Computed values

transition-state theory on ωB97M-V//r²SCAN+rVV10 gives the reaction [C4H9O]* + Ru(tmm)(CO)3 → [C4H9O]Ru(tmm)(CO)2* + CO (Ru(tmm)(CO)3 = tricarbonyl(trimethylenemethane)ruthenium) at a full inhibitor layer of butanal (bound by butanal + H* → C4H9O*; 3.0 per nm²), less one molecule per cell, on hydroxylated ZrO$_{2}$(-111) in the monoclinic phase, with 4.5 bridging OH/nm² (1.33 nm² cell, gas at 10 Pa) (remark: not checked against measurements; an unconfirmed saddle; the separated products may be too high; with estimated vibrations) a log10 of the net rate per site in s⁻¹ at 150 °C, ignoring competing reactions of -11.9, a log10 of the net rate per site in s⁻¹ at 250 °C, ignoring competing reactions of -9.9 and a log10 of the net rate per site in s⁻¹ at 350 °C, ignoring competing reactions of -8.5. r²SCAN predicts that a-In-Ga-Zn-O (In:Ga:Zn = 3:1:2) containing an F_i defect (at a site where it rests at charge -1 as a fluoride ion, with F bonded to Zn at 2.01 Å, Zn at 2.17 Å, Fermi level at the conduction band minimum, against ½F2) (remark: a learned potential made the glass; not checked against measurements; one site in one model) has a defect formation energy, q = -1 of -2.86 eV. ωB97M-V/SMD//B3LYP-D4 gives the aqueous cleavage of the Ge-Ge bond of GeH2(GeH3)-GeH3 (a cluster model of germanium) by HF (3 further explicit waters, etchant at 1 mol/L, direct path with no adduct) (remark: this method missed its lab check; the change with temperature is unreliable; ωB97M-V's barriers for Ge and SiGe are far above those from measured etch rates) an activation free energy at 80 °C (largest rise from the reactants or any earlier minimum) of 168.8 kJ mol⁻¹ and a log10 k (Eyring, per bond, k in s⁻¹, 80 °C, 1 M etchant) of -12.1. RPBE//rev-vdW-DF2 gives atomic phosphorus adsorbed on NiAl(110) exposing both Al and Ni atoms (remark: the same calculation in rev-vdW-DF2 missed its lab check) a formation energy referenced to gas-phase PH$_{3}$ and H$_{2}$ of -0.68 eV. r²SCAN+rVV10 gives the etch step (*NH)2(*O)SiF + HF(g) + HF(g) → (*NH)(*O)SiF2 + *NH2 + HF(g) (HF breaking the Si-N back bond, with a second HF as the proton's relay) on amorphous Si$_{2}$N$_{2}$O surface with 1.7 NH$_{2}$/nm², 3.4 OH/nm² and 3.4 NH/nm² (at the Si that starts bonded to F at 1.59, O at 1.64, N at 1.69 and N at 1.71 Å, whose 1.71 Å bond breaks, 1.18 nm² cell) (remark: its edge-sharing tetrahedra may be unusually reactive; one patch of a glass that a learned potential made; one site of one small amorphous model; the surface is metastable, as it has a lower form) an E$_{HOMO}$ − E$_{vac}$ of the slab (after the step, any gaseous product desorbed) of -5.51 eV, an E$_{LUMO}$ − E$_{vac}$ of the slab (after the step, any gaseous product desorbed) of -1.10 eV and an outward surface dipole change per cell from before to after the step, with any gas-phase product removed of 0.02 e Å. LAK on r²SCAN geometries gives an O atom (of a hydroxyl; neighbours Zn at 1.95 Å (which has 4 O), Zn at 2.00 Å (4 O), Zn at 2.33 Å (5 O); H at 0.976 Å; 0.98 Å from the defect) at interstitial H (charge -1; as a hydroxyl; nearest metals Zn at 2.3 Å, Zn at 2.4 Å, Ga at 2.4 Å, Zn at 2.7 Å and Zn at 2.9 Å) in amorphous mixed oxide of indium, gallium and zinc in the atomic proportions 1:3:6 (remark: such values missed their lab check; a learned potential made the glass; metals trap two of the electrons, and in HSE06 such forms are almost never as stable as charge +1) a ¹⁷O C_Q of -5.70 MHz and an electric field gradient asymmetry parameter of 0.20. r²SCAN+rVV10 gives a C atom (bonded to 2 O and C) of intact adsorbed EtCOOH on clean (100)-oriented TiN surface (coverage 0.86 per nm²) (remark: at best metastable, as a reacted form is lower) a shortest C–O bond length of 1.23 Å, a max. C-O bond distance of 1.31 Å, a C-C bond distance of 1.50 Å and a height h above the top non-H atom of the adsorbate-free slab of 3.0 Å. LDA on r²SCAN+rVV10 geometries predicts that a shorted LaNiO$_{3}$(001)/KNbO$_{3}$(001)/LaNiO$_{3}$(001) MFM stack (tetragonal P4mm ferroelectric, NiO$_{2}$ electrode termination) (17 cation planes thick, ending in KO, cubic perovskite LaNiO3 strained to fit the film, abrupt single-domain model) (remark: the same calculation in HSE06 missed its lab check; sensitive to spin; carriers spilled into the film in r2SCAN+rVV10, so barriers and fields reflect a pinned band edge, not the interface) has an electron SBH at the interface on the tail side of the polarization vector of 1.68 eV, a Φ$_{n}$ (P pointing toward the interface) of 1.10 eV, a p-type SBH (polarization away from the interface) of -0.16 eV and a hole barrier height for polarization directed toward the interface of 0.42 eV. rev-vdW-DF2//r²SCAN+rVV10 predicts that the reaction HfCp(NMe2)3 → Hf(C5H5)(NMe2)2* + NMe2* (HfCp(NMe2)3 = (cyclopentadienyl)tris(dimethylamido)hafnium) on clean Ru(0001) (1.01 nm² cell) (remark: not checked against measurements) has an energy change of reaction from isolated reactants to adsorbed products of -2.09 eV. a collision-limit estimate on CCSD(T)//PBE0-D3(BJ) with Lindemann falloff predicts that the gas-phase reaction Ti(CH3)2Cp2 → Ti(CH3)2Cp + Cp (remark: not checked against measurements) has a log10 of the upper limit to the rate constant in s⁻¹ at 300 °C in 100 Pa of N$_{2}$ of -8.9. r²SCAN predicts that a Zn atom (bonded to 5 O; 3.89 Å from the defect) at an O vacancy (charge +2; the missing O was bonded to 2 In, 1 Ga and 1 Zn; nearest metals Zn at 2.0 Å, In at 2.4 Å, Ga at 2.6 Å, In at 2.8 Å and Zn at 3.2 Å) in amorphous InGaZnO4 (cooled at 3 K/ps) (remark: such values missed their lab check; a learned potential made the glass) has a ⁶⁷Zn C_Q of -29.6 MHz and an electric field gradient asymmetry parameter of 0.40. ωB97M-V//ωB97X-D3(BJ) predicts that the gas-phase dissociative ionization e⁻ + SiMe(SiH3) → Si(SiH3) + CH3⁺ + 2 e⁻ (remark: not checked against measurements) has a 0 K thermochemical threshold energy of 12.86 eV.